DFT results

formula & symmetry & functional & crystallographic density D_x [g cm⁻³] & energy relative to competing phases [meV per atom] & energy of cohesion [eV atom⁻¹] & density of states at the Fermi level [per eV per atom] \\
\hline
Ba2RuO6 & C2/m & r²SCAN & 5.78 & 17 & 4.96 & 0.40 \\